Calculated properties

We ran HISS on an O vacancy with added H near the interface of amorphous HfO2 on amorphous SiO2 (0.8 Å into the amorphous SiO2 from interface 1) (remark: one site in one model; a nearby site is lower; a lower state of another sort isn't counted; includes a wider rearrangement of the stack; an unsure charge correction; not checked against measurements) and found that its binding energy (positive if bound) relative to a free H atom (Fermi level at the CBM of amorphous HfO2) is 3.05 eV.
When the reaction C2H6* → C2H5* + H* on Al/Ru-terminated RuAl(110) is calculated with RPBE//rev-vdW-DF2, the energy of the transition state relative to the gas-phase reactant is 0.92 eV.
We ran PBEsol on r2SCAN geometries on a neutral Rh vacancy (V_Rh) in AlRh (space group Pm-3m) (chemical-potential range limited by precipitation of the pure elements or by vacancies forming spontaneously, without other compounds as competing phases) (remark: not checked against measurements) and found that its formation energy (Rh-rich) is 1.94 eV and its formation energy (Al-rich) is 0.00 eV.
When C on N's site next to Ge on Al's site in wurtzite AlN (space group P63mc) (charge +1, spin 1/2, about Cs symmetry, nucleus: N with 4 Al at 1.86 to 1.91 Å, 3.15 Å from the atom with the most spin, mean of 2 alike) is calculated with PBEsol on HSE06 geometries, the isotropic ¹⁴N hyperfine coupling a is 1.37 MHz, the axial ¹⁴N hyperfine coupling b (A∥ = a + 2b) is 1.79 MHz and the net spin on the atom (in its Voronoi cell) is 0.033 electrons.
We ran HSE06 on r2SCAN geometries on a Ga atom (bonded to 4 O at 1.84 to 1.87 Å) in amorphous indium-gallium oxide (1:2 In:Ga) (sample 7, generated by quenching, no defect introduced) (remark: such values missed their lab check; a learned potential made the glass) and found that its quadrupole coupling C_Q of ⁷¹Ga is 12.9 MHz.
We ran r2SCAN+rVV10 on α-PbO2-type TiO2 with 1 Zn and 1 W both substituting for Ti per 16 formula units (relaxed to zero stress, lowest-energy configuration sampled) (remark: this method missed its lab check; these methods wrongly put other TiO2 phases below rutile; the α-PbO2-type cell's phonons weren't tested) and found that its energy relative to the rutile phase is -13.2 meV per formula unit.
When the TS for F penetration into the Si/Ti-terminated Ti5Si3(0001) surface (F areal density 2.1 nm⁻², path endpoints: lowest-energy sites on the surface and up to 2.15 Å below it) is calculated with rev-vdW-DF2, the largest displacement of a host atom is 0.14 Å and the strain energy of the host lattice is 0.33 eV.
We ran harmonic transition-state theory on rev-vdW-DF2 on the reaction Co(EtCp)* + H* → Co* + EtCpH* on Co/Si-terminated CoSi2(110) (EtCpH: 1-ethylcyclopentadiene) (remark: this method missed its lab check on barriers) and found that its log10 of the forward rate constant in s⁻¹ (200 °C, per site at unit coverages) is 5.6, its log10 of the forward rate constant in s⁻¹ (300 °C, per site at unit coverages) is 7.0, its log10 of the forward rate constant in s⁻¹ (400 °C, per site at unit coverages) is 8.0 and its log10 of the backward rate constant in s⁻¹ (300 °C, per site at unit coverages) is 4.2.
When Cd_Si at the 60° perfect dislocation in Si (space group Fd-3m) (Burgers vector 1/2⟨110⟩, line along ⟨110⟩, glide plane (111), core structure: glide set, with a 5/7 ring and its core atoms paired along the line, one defect per 15.4 Å of line) is calculated with HSE06 on r2SCAN geometries (remark: not checked against measurements), the most stable charge state (at the core, Fermi level at mid-gap) is -1 e, the most stable charge state (in the bulk, Fermi level at mid-gap) is -1 e, the transition level above the bulk valence band (0/-1, at the core) is 0.28 eV, the transition level above the bulk valence band (+1/0, in the bulk) is 0.20 eV, the transition level above the bulk valence band (0/-1, in the bulk) is 0.47 eV and the transition level above the bulk valence band (-1/-2, in the bulk) is 0.83 eV.
When the splitting of surface-bound SiH2I2 into surface-bound SiHI2 and one hydrogen adatom on the Si termination of C54-TiSi2(111) precovered with N(CH3)2 at an areal density of 3.7 nm⁻² (surface cell area 1.36 nm²) is calculated with harmonic transition-state theory on r2SCAN+rVV10//rev-vdW-DF2 (remark: the same calculation in rev-vdW-DF2 missed its lab check on clean surfaces' barriers; the layer rearranges into a higher form than its reference, and a lower one may exist), the log10 of the backward rate constant in s⁻¹ (300 °C, per site at unit coverages) is 0.5.
When a T-phase (P42/nmc) Hf0.5Zr0.5O2 (101) film with 6 layers of metal ions and vacuum on both sides (indexed on a 3.6 × 3.6 × 5.2 Å cell, Hf and Zr in alternate planes, with 2 H2O taken up on each face, doped with 2 Gd for Hf and 1 O vacancy per 45 Å² cell, dopants in the outermost cation layer at the face with the higher vacuum level before doping) is calculated with one-shot HSE06 on r2SCAN+rVV10 orbitals and geometries (remark: not checked against measurements; sensitive to the arrangement of H; the k-mesh can miss a band edge; 4f levels left out), the ionisation energy (face with the higher vacuum level before doping) is 6.35 eV, the ionisation energy (face with the lower vacuum level before doping) is 7.71 eV, the electron affinity (face with the higher vacuum level before doping) is 0.84 eV, the electron affinity (face with the lower vacuum level before doping) is 2.20 eV and the calculated band gap (counting any surface states) is 5.51 eV.
We ran r2SCAN+rVV10 on a Cl atom (in CH3Cl3W; bonded to W; accepting an H bond from O; one of 3 alike) of the adsorbed product of the step O-WCl4* + AlMe3 → O-WMeCl3* + AlMe2Cl (earlier: WCl5 binds at O-H and loses Cl as HCl) on α-cristobalite SiO2(101) with 4.9 single silanols per nm² (coverage 0.61 per nm²) (remark: the product may have lower forms) and found that its bond length Cl-W is 2.36 Å, its hydrogen-bond length from H to its acceptor (accepted from O) is 2.08 Å and its height above the adsorbate-free surface's top heavy atom is 1.7 Å.
We ran ωB97M-V/SMD//B3LYP-D4 on Si-N bond breaking by H2O (H3PO4-assisted, aqueous, Si3N4 cluster model Si(NH2)3-N(SiH3)2) (3 extra explicit H2O, [etchant] = 1 M, associative pathway) (remark: this method missed its lab check) and found that its Gibbs energy of the fourth transition state relative to the separated reactants (Si-O forms, 25 °C) is -6.1 kJ/mol, its Gibbs energy of the fourth intermediate relative to the separated reactants (adduct, 25 °C) is -42.2 kJ/mol, its Gibbs energy of the fifth intermediate relative to the separated reactants (adduct, 25 °C) is -81.8 kJ/mol, its Gibbs energy of the sixth transition state relative to the separated reactants (H transfer, 25 °C) is -42.0 kJ/mol, its Gibbs energy of the sixth intermediate relative to the separated reactants (adduct, 25 °C) is -48.3 kJ/mol and its Gibbs energy of the seventh transition state relative to the separated reactants (Si-N breaks, 25 °C) is -19.4 kJ/mol.
When the Ca–F complex (Ca_Hf–F_i) in monoclinic HfO2 (space group P2_1/c) (charge -3, atom: F with 2 Hf at 2.20 to 2.21 Å, 7 O at 2.35 to 2.73 Å and 1 Ca at 2.47 Å, part of the defect) is calculated with PBEsol ΔSCF on r2SCAN geometries (remark: such values missed their lab check, which had only other elements), the core-level F 1s binding-energy shift (relative to F on O's site at charge +1) is -2.45 eV.
We ran DD-PBE0 on HSE06 geometries on Ga-site Na (Na_Ga) in GaAs (charge -1, spin 1/2, about C3v symmetry, nucleus: Ga with 4 As at 2.45 to 2.46 Å, 4.2 Å from the atom with the most spin, mean of 3 alike) and found that its net spin on the atom (in its Voronoi cell) is -0.001 electrons.
We ran G0W0@ωB97X-D3(BJ)//ωB97X-D3(BJ) on gaseous Sc(OH)2 (name: dihydroxoscandium) (remark: not checked against measurements) and found that its binding energy of occupied level 1 (counted from the highest, with levels of like energy grouped) is 6.0 eV, its binding energy of occupied level 2 (counted from the highest, with levels of like energy grouped) is 11.4 eV, its binding energy of occupied level 3 (counted from the highest, with levels of like energy grouped) is 11.6 eV, its binding energy of occupied level 4 (counted from the highest, with levels of like energy grouped) is 15.6 eV, its binding energy of occupied level 5 (counted from the highest, with levels of like energy grouped) is 16.5 eV and its binding energy of occupied level 6 (counted from the highest, with levels of like energy grouped) is 29.4 eV.
When a Si atom (bonded to F and 3 C) of intact adsorbed SiMe3F on clean Mo(110) (coverage 0.89 × 10¹⁴ cm⁻²) is calculated with RPBE ΔSCF on r2SCAN+rVV10 geometries (remark: its lab check passed, but had no case like this; at best metastable, as a reacted form is lower; the hole is probably overscreened in this small cell), the core-level Si 2p3/2 binding energy (from the Fermi level, calibrated to one measured line) is 101.93 eV.
When a Zn atom (bonded to 5 O; 3.00 Å from the defect) at interstitial H (charge -1; as H on metal; nearest metals Ga at 1.6 Å, Ga at 2.5 Å, Zn at 2.7 Å, Ga at 2.8 Å and Zn at 3.0 Å) in amorphous gallium-zinc oxide (1:1 Ga:Zn) is calculated with HSE06 on r2SCAN geometries (remark: such values missed their lab check; a learned potential made the glass; usually not the lowest form at this charge; includes a lasting rearrangement of the glass), the quadrupole coupling C_Q of ⁶⁷Zn is -19.4 MHz.
When the gas-phase abstraction Rh(EtCp)(CO)2 + O → Rh(cyclo[C(CHCH3)CHCHCHCH])(CO)2 + OH is calculated with r2SCAN-D4//ωB97X-D3(BJ) (remark: the same calculation in ωB97M-V missed its lab check on transition metals' reaction enthalpies), the reaction enthalpy at 298 K is -93.2 kJ/mol.
When the reaction Si3H8* → SiH3SiHSiH3* + H* on Si-terminated MnP-type RhSi(011) (axes b < a < c) precovered with 4.4 PF3 per nm² (surface cell area 1.58 nm²) is calculated with harmonic transition-state theory on RPBE//rev-vdW-DF2 (remark: it may split as it lands; the reactant is unbound in this method, so this means little), the log10 of the forward rate constant in s⁻¹ (200 °C) is -7.5, the log10 of the forward rate constant in s⁻¹ (300 °C) is -4.4 and the log10 of the forward rate constant in s⁻¹ (400 °C) is -2.2.
We ran HSE06 on r2SCAN geometries on an O atom (bonded to 4 In at 2.15 to 2.33 Å) in amorphous indium-gallium oxide (3:1 In:Ga) (sample 7, generated by quenching, no defect introduced) (remark: such values missed their lab check; a learned potential made the glass; the sign means little, as η is near 1) and found that its quadrupole coupling C_Q of ¹⁷O is 1.67 MHz.
We ran HSE on an O vacancy near the interface of HfSiO4 on Si(001) (7.1 Å into the amorphous HfSiO4 from interface 1, the upper (001) face of Si against HfSiO4, at a site bonded to 2 Hf + 1 Si) (remark: one site in one model; this method missed its lab check) and found that its isotropic Si-29 hyperfine coupling of the atom with the most spin (charge state +1) is -704.4 MHz.
When an O atom (bonded to 2 Al at 1.76 to 1.86 Å and 1 Ga at 1.83 Å; 3.3 Å from the defect's centre; 0.1 Å into the amorphous Al2O3 from the interface) at an O vacancy with added NH (charge 0; 0.6 Å into the amorphous Al2O3 from the interface) in a stack of bilayer of a-Al2O3 on top of a-InGa3Zn2O8 is calculated with HSE06 ΔSCF (remark: atoms' shifts narrowly missed their lab check; one small model of the interface; includes a wider rearrangement of the stack), the core-level O 1s binding-energy shift (relative to the mean line inside the amorphous Al2O3 without the defect) is 0.25 eV.
When subsurface Cl interstitial in Ni-terminated δ-Ni2Si(100) (b < a < c setting, Cl coverage 1.9 nm⁻², lowest-energy site 2.15–4.3 Å deep) is calculated with rev-vdW-DF2 (remark: a whole plane shifted sideways, so it may depend on the slab's size; metastable, as a structure with a displaced host atom lies over 1 eV lower), the vibrational frequency of Cl in the fixed host (lowest of three modes) is 156 cm⁻¹, the vibrational frequency of Cl in the fixed host (middle of three modes) is 271 cm⁻¹ and the vibrational frequency of Cl in the fixed host (highest of three modes) is 327 cm⁻¹.